{"formula": "Be5Pd", "sg": "F-43m", "xc": "RPA@r2SCAN", "ΔH_f [eV atom⁻¹]": -0.32}
{"formula": "half-Heusler ZrIrSb", "xc": "DFT-LDA", "ΔH_f [eV atom⁻¹]": -0.98}
{"formula": "Al2 In1 N4 Sc1", "sg": "I4̄", "xc": "r²SCAN", "ΔH_f [eV atom⁻¹]": -1.29}
{"formula": "KLaS2", "sg": "P63/mmc", "xc": "DFT-LDA", "ΔH_f [eV atom⁻¹]": -2.01}
{"formula": "C2 Ge2 Si3 Sn1", "sg": "Pmm2", "xc": "GGA-PBEsol", "ΔH_f [eV atom⁻¹]": 0.36}
{"formula": "Au3 Cu1 La2", "sg": "Pmm2", "xc": "r²SCAN", "ΔH_f [eV atom⁻¹]": -0.75}
{"formula": "C1 N1 Nb2 Ru2", "sg": "Pm", "xc": "HSE", "ΔH_f [eV atom⁻¹]": -0.26}
{"formula": "Co2 Ga1 Ge1 Sr2", "sg": "P4mm", "xc": "r²SCAN", "remark": "doubtful: it relaxed to a cell whose proportions differ from the given one's by over 8%", "ΔH_f [eV atom⁻¹]": -0.27}